Computed values

formula  system  functional  remark  ¹¹⁵In quadrupolar coupling constant C_Q [MHz]
a-InGaZnO₄ cooled at a rate of 3 × 10¹² K/s  In atom (bonded to 5 O and 1 H; to 6 O without the defect; 2.02 Å from the defect) at an O vacancy holding one H (charge +1; as H on metal; the missing O was bonded to 2 In and 1 Ga; nearest metals Ga at 1.9 Å, In at 2.0 Å, In at 2.4 Å, Ga at 3.3 Å and Zn at 3.4 Å)  HSE06 on r2SCAN geometries  such values missed their lab check, which had only other elements; a learned potential made the glass  -165